With hybrid DFT (HSE06), we obtain for Mg3CdS4 [P-4m2] a lowest ω_opt(Γ) (< 0 if imaginary) of 64.76 cm⁻¹.
With DFT (PBEsol), we obtain for KYSSe [R3m] a lowest ω_opt(Γ) (< 0 if imaginary) of 103.8 cm⁻¹, an average lattice thermal conductivity at 300 K of 4.048 W/m·K, an in-plane (⊥ c) lattice thermal conductivity at 300 K of 5.042 W/m·K, a lattice contribution to the c-axis thermal conductivity at 300 K of 2.059 W/m·K and an isotopically pure lattice thermal conductivity κ_pure at 300 K, averaged over x, y and z of 4.115 W/m·K.
With PET-OMAD-S (machine-learned potential), we obtain for monoclinic Cu2InGaO4 [P2/m, No. 10] a lowest ω_opt(Γ) (< 0 if imaginary) of 49.73 cm⁻¹.
With DFT (r2SCAN), we obtain for Ge2BiGaTe5 [Cm] a lowest ω_opt(Γ) (< 0 if imaginary) of -115.6 cm⁻¹.